First-principles data

* metathesis reaction MoOF4 + Al(CH3)3 → MoO(CH3)F3 + Al(CH3)2F in the gas phase: ωB97M-V//ωB97X-D3(BJ) (remark: not checked against measurements) relative enthalpy ΔH of the singlet TS in step 2 of 2 at 298 K (separated reactants as zero) -60.0 kJ/mol
* gas-phase protolysis CoCp2 + HI → CoCpI + CpH: PBE0-D3(BJ)//ωB97X-D3(BJ) (remark: the same calculation in ωB97M-V missed its lab check on activation energies) transition-state enthalpy at 298 K (relative to the separated reactants, doublet path, step 2 of 2) 48.4 kJ/mol
* metathesis reaction MoOCl4 + AlI3 → MoOCl3I + AlClI2 in the gas phase: ωB97M-V//ωB97X-D3(BJ) (remark: not checked against measurements; the saddle lies below the separated products; part of the path wasn't followed, so the barrier may be higher) enthalpy of the singlet transition state relative to the separated reactants at 298 K -40.2 kJ/mol
* the gas-phase ligand exchange WF6 + AlCl3 → WClF5 + AlCl2F: ωB97M-V//ωB97X-D3(BJ) (remark: not checked against measurements; a lower saddle may exist) relative enthalpy ΔH of the singlet TS in step 1 of 2 at 298 K (separated reactants as zero) 7.9 kJ/mol
* oxidative addition reaction RhCl(CO) + SiH2Cl2 → RhH(SiHCl2)Cl(CO) in the gas phase: PW6B95-D3(BJ)//ωB97X-D3(BJ) (remark: the same calculation in ωB97M-V missed its lab check on activation energies; a lower saddle may exist) TS enthalpy at 298 K vs. separated reactants (triplet path, step 2 of 2) 46.3 kJ/mol
* oxidative addition reaction RhCl3 + SiH4 → RhH(SiH3)Cl3 in the gas phase: PW6B95-D3(BJ)//ωB97X-D3(BJ) (remark: the same calculation in ωB97M-V missed its lab check on activation energies; a ground state's spin is unsure) relative enthalpy ΔH of the singlet TS in step 2 of 2 at 298 K (separated reactants as zero) -49.7 kJ/mol
* the gas-phase ligand exchange Ru(Me-amd)2(CO)2 + BH3 → RuH(Me-amd)(CO)2 + BH2N(C(CH3)(NCH3))(CH3), Me-amd: N,N'-dimethylacetamidinate: ωB97M-V//ωB97X-D3(BJ) (remark: not checked against measurements) relative enthalpy ΔH of the singlet TS in step 1 of 2 at 298 K (separated reactants as zero) -85.0 kJ/mol
* metathesis reaction TiCl4 + SiH2Cl2 → TiHCl3 + SiHCl3 in the gas phase: PW6B95-D3(BJ)//ωB97X-D3(BJ) (remark: not checked against measurements; part of the path wasn't followed, so the barrier may be higher) enthalpy of the singlet transition state relative to the separated reactants at 298 K 102.0 kJ/mol
* the gas-phase ligand exchange BCl3 + BH3 → BHCl2 + BH2Cl: PBE0-D3(BJ)//ωB97X-D3(BJ) (remark: not checked against measurements) relative enthalpy ΔH of the singlet TS in step 2 of 2 at 298 K (separated reactants as zero) -28.0 kJ/mol
* gas-phase insertion pathway from ZrF4 + SiH2 to Zr(SiH2F)F3: PW6B95-D3(BJ)//ωB97X-D3(BJ) (remark: the same calculation in ωB97M-V missed its lab check on activation energies) relative enthalpy ΔH of the singlet TS in step 2 of 2 at 298 K (separated reactants as zero) -112.4 kJ/mol
* gas-phase insertion MoH2Cp2 + SiCl2 → MoH(SiHCl2)Cp2: PBE0-D3(BJ)//ωB97X-D3(BJ) (remark: the same calculation in ωB97M-V missed its lab check on activation energies; part of the path wasn't followed, so the barrier may be higher) enthalpy of the singlet transition state relative to the separated reactants at 298 K -5.1 kJ/mol
* gas-phase ligand exchange Ir(EtCp)(chd) + AlCl3 → Ir(chd)Cl + Al(EtCp)Cl2, chd: 1,3-cyclohexadiene: PBE0-D3(BJ)//ωB97X-D3(BJ) (remark: not checked against measurements) relative enthalpy ΔH of the singlet TS in step 1 of 2 at 298 K (separated reactants as zero) -1.9 kJ/mol
* the gas-phase ligand exchange Cu(acac)2 + AlH3 → CuH(acac) + AlH2(acac), acac: acetylacetonate: ωB97M-V//ωB97X-D3(BJ) (remark: not checked against measurements; a far lower saddle may exist) transition-state enthalpy at 298 K (relative to the separated reactants, doublet path, step 1 of 2) -105.6 kJ/mol
* the gas-phase silylation Rh(acac)(cod) + SiH4 → Rh(SiH3)(cod) + Hacac, Hacac: acetylacetone (enol), acac: acetylacetonate, cod: 1,5-cyclooctadiene: PW6B95-D3(BJ)//ωB97X-D3(BJ) (remark: not checked against measurements) relative enthalpy ΔH of the singlet TS in step 1 of 2 at 298 K (separated reactants as zero) 30.4 kJ/mol
* oxidative addition reaction Mo(CO)5 + HI → MoHI(CO)5 in the gas phase: CCSD(T)//ωB97X-D3(BJ) (remark: the same calculation in ωB97M-V missed its lab check on activation energies; part of the path wasn't followed, so the barrier may be higher; one step's saddle wasn't found in DFT; its basis overbinds saddles with such heavy atoms, so the barrier is probably too low) relative enthalpy ΔH of the singlet TS in step 2 of 2 at 298 K (separated reactants as zero) -81.3 kJ/mol
* gas-phase oxidative addition Rh(MeCp) + SiH2Cl2 → Rh(SiH2Cl)(MeCp)Cl: PBE0-D3(BJ)//ωB97X-D3(BJ) (remark: the same calculation in ωB97M-V missed its lab check on activation energies) relative enthalpy ΔH of the singlet TS in step 2 of 2 at 298 K (separated reactants as zero) -136.1 kJ/mol
* metathesis reaction SiF4 + Al(CH3)2Cl → SiClF3 + Al(CH3)2F in the gas phase: CCSD(T)//ωB97X-D3(BJ) (remark: not checked against measurements) relative enthalpy ΔH of the singlet TS in step 2 of 2 at 298 K (separated reactants as zero) 22.3 kJ/mol
* the gas-phase silylation Ru(EtCp)2 + SiH4 → Ru(EtCp)(SiH3) + EtCpH, EtCpH: 1-ethylcyclopentadiene: r2SCAN-D4//ωB97X-D3(BJ) (remark: not checked against measurements) relative enthalpy ΔH of the singlet TS in step 1 of 2 at 298 K (separated reactants as zero) 135.4 kJ/mol
* metathesis reaction WF6 + Al(CH3)2Cl → WClF5 + Al(CH3)2F in the gas phase: ωB97M-V//ωB97X-D3(BJ) (remark: not checked against measurements) relative enthalpy ΔH of the singlet TS in step 1 of 2 at 298 K (separated reactants as zero) -0.1 kJ/mol
* oxidative addition reaction NiCl2 + Si2H6 → Ni(SiH3)2Cl2 in the gas phase: PBE0-D3(BJ)//ωB97X-D3(BJ) (remark: the same calculation in ωB97M-V missed its lab check on activation energies; spin-contaminated; part of the path wasn't followed, so the barrier may be higher) enthalpy of the singlet transition state relative to the separated reactants at 298 K 11.1 kJ/mol
* the gas-phase oxidative addition RhCl(PF3) + SiH4 → RhH(SiH3)Cl(PF3): CCSD(T)//ωB97X-D3(BJ) (remark: the same calculation in ωB97M-V missed its lab check on activation energies; its basis overbinds saddles with such heavy atoms, so the barrier is probably too low) TS enthalpy at 298 K vs. separated reactants (triplet path, step 2 of 2) 41.3 kJ/mol
* the gas-phase protolysis Mo(CH2CHCH2)Cp(CO)2 + HI → Mo(CH2CHCH2)I(CO)2 + CpH: PW6B95-D3(BJ)//ωB97X-D3(BJ) (remark: the same calculation in ωB97M-V missed its lab check on activation energies; DFT didn't confirm the whole path; the saddle lies below the separated products; part of the path wasn't followed, so the barrier may be higher) enthalpy of the singlet transition state relative to the separated reactants at 298 K 81.8 kJ/mol
* oxidative addition reaction PtCl2(CO) + H2 → PtH2Cl2(CO) in the gas phase: ωB97M-V//ωB97X-D3(BJ) (remark: this method missed its lab check on activation energies) relative enthalpy ΔH of the singlet TS in step 2 of 2 at 298 K (separated reactants as zero) -14.3 kJ/mol
* gas-phase reaction WF6 + Si(OCH3)(OSiH3)3 → W(CH3O)F5 + SiF(OSiH3)3, second reactant: a molecular model of a methoxy group; surface modeled: silica: r2SCAN-D4//ωB97X-D3(BJ) (remark: not checked against measurements; part of the path wasn't followed, so the barrier may be higher) enthalpy of the singlet transition state relative to the separated reactants at 298 K 45.0 kJ/mol
* gas-phase ligand exchange MoH2Cp2 + AlCl3 → MoH2CpCl + AlCpCl2: ωB97M-V//ωB97X-D3(BJ) (remark: not checked against measurements) relative enthalpy ΔH of the singlet TS in step 1 of 2 at 298 K (separated reactants as zero) 49.3 kJ/mol
* gas-phase silylation Rh(C2H4)2(acac) + SiH4 → Rh(C2H4)2(SiH3) + Hacac, Hacac: acetylacetone (enol), acac: acetylacetonate: PW6B95-D3(BJ)//ωB97X-D3(BJ) (remark: not checked against measurements) relative enthalpy ΔH of the singlet TS in step 2 of 2 at 298 K (separated reactants as zero) 102.7 kJ/mol
* oxidative addition reaction Rh(CH2CHCH2)(CO)2 + H2 → RhH2(CH2CHCH2)(CO)2 in the gas phase: r2SCAN-D4//ωB97X-D3(BJ) (remark: the same calculation in ωB97M-V missed its lab check on activation energies) relative enthalpy ΔH of the singlet TS in step 2 of 2 at 298 K (separated reactants as zero) 38.6 kJ/mol
* gas-phase ligand exchange SiHCl3 + Al(N(CH3)2)3 → SiCl3N(CH3)2 + AlH(N(CH3)2)2: PBE0-D3(BJ)//ωB97X-D3(BJ) (remark: not checked against measurements; part of the path wasn't followed, so the barrier may be higher; a far lower saddle may exist) enthalpy of the singlet transition state relative to the separated reactants at 298 K 5.6 kJ/mol
* gas-phase oxidative addition Rh(C2H4)Cp + H2 → RhH2(C2H4)Cp: r2SCAN-D4//ωB97X-D3(BJ) (remark: the same calculation in ωB97M-V missed its lab check on activation energies) relative enthalpy ΔH of the singlet TS in step 2 of 2 at 298 K (separated reactants as zero) -70.7 kJ/mol
* the gas-phase ligand exchange MoF6 + AlH(CH3)2 → MoHF5 + Al(CH3)2F: r2SCAN-D4//ωB97X-D3(BJ) (remark: not checked against measurements) relative enthalpy ΔH of the singlet TS in step 1 of 2 at 298 K (separated reactants as zero) -14.5 kJ/mol
* the gas-phase ligand exchange Rh(CH2CHCH2)3 + AlH(CH3)2 → RhH(CH2CHCH2)2 + Al(CH2CHCH2)(CH3)2: r2SCAN-D4//ωB97X-D3(BJ) (remark: not checked against measurements) relative enthalpy ΔH of the singlet TS in step 2 of 2 at 298 K (separated reactants as zero) -48.0 kJ/mol
* gas-phase insertion pathway from RhH(CO)4 + SiH2 to Rh(SiH3)(CO)4: ωB97M-V//ωB97X-D3(BJ) (remark: this method missed its lab check on activation energies; a lower saddle may exist) relative enthalpy ΔH of the singlet TS in step 2 of 2 at 298 K (separated reactants as zero) -50.8 kJ/mol